First-principles data

When the (V_C + V_C) complex in 4H-SiC (4H polytype, charge -1, spin 1/2, on the quasi-cubic site of C and the quasi-cubic site of C, about C1 symmetry, nucleus: C with 4 Si at 1.87 to 1.89 Å, 4.83 Å from the atom with the most spin) is calculated with HSE06, the isotropic HFCC for ¹³C is 25.5 MHz, the b(¹³C) (where A∥ = a + 2b) is 3.69 MHz, the net unpaired spin inside the atomic Voronoi polyhedron is 0.042 electrons, the N_s↑ − N_s↓ in the atom's PAW sphere is 0.004 electrons and the l = 1 component of the spin population in the atom's PAW sphere is 0.019 electrons.
When a vacancy of C next to a vacancy of C in C (Fd-3m) (charge +1, spin 1/2, about Cs symmetry, nucleus: C with 4 C at 1.54 to 1.56 Å, 4.4 Å from the atom with the most spin) is calculated with r²SCAN on HSE06 geometries (remark: may be spin-contaminated; in a test radical the isotropic part was over 25% off the all-electron value), the isotropic HFCC for ¹³C is -18.3 MHz and the b(¹³C) (where A∥ = a + 2b) is -2.82 MHz.